First-principles data

When a (111) film of Ir3Rh (about 9 Å thick, with Zr for the outermost Rh) is calculated with HSE06 hybrid DFT, the work function is 4.8 eV.

We ran HSE06 hybrid DFT on the N2 O1 Zr2 (1 0 1) surface [I4/mmm, no. 139] (11.3 Å thick) and found that its ionization potential is 5.5 eV.

When the (11-20) surface of TiTa2Ru4Al [R-3m] (4.3 Å film) is calculated with HSE06 hybrid DFT, the work function is 4.5 eV.

We ran optB88-vdW on a neutral Se-on-Sb antisite (site 2 of 2) in Ge3Sb2Se2Te4 [Cm] (33-atom cell, from the pure elements) (remark: doubtful: it includes the strain energy of another functional's geometry) and found that its defect formation energy is 0.7 eV.

We ran HSE06 hybrid DFT on In on the Al site (In_Al) in Al2 Co3 Mo3 [R32, no. 155] (substituted fraction x = 1/8) and found that its substitution energy is 1.1 eV.

When Ta on the Al site (Ta_Al) in rhombohedral perovskite BiAlO3 (substituted fraction x = 1/8) is calculated with DFT (PBEsol) (remark: doubtful: the cell may not be fully relaxed), the substitution energy is 2.9 eV.

When the (101) surface of Sr2Cu [I4/mmm] (11.0 Å film) is calculated with DFT-LDA, the density of states within about 0.2 eV of the Fermi level is 0.902 states/eV per atom.

We ran DFT-LDA on Zn2HfO4 [Pbam] and found that its mean electron mass is 0.31 electron masses.